PET-OMAD-S (machine-learned potential) predicts that Cd4PbSTe4 in R3m has an elastic constant C11 of 47.97 GPa, an elastic constant C12 of 33.09 GPa, an elastic constant C13 of 27.24 GPa, an elastic constant C33 of 69.97 GPa and an elastic constant C44 of -11.84 GPa.
r2SCAN+rVV10+SOC predicts that LiCd2AlS4 in I-42m has a theoretical band gap of 2.8 eV.